First-principles data

Rb3K3OTe2 (Fmm2) | r²SCAN | mean distance from K to its nearest neighbour 2.507 Å